Calculated properties

With r²SCAN, we obtain for Al<sub>2</sub>Tl<sub>2</sub>P<sub>2</sub>SbAs [Pm, #6] (2/2 superlattice) a formation energy of -0.15 eV/atom.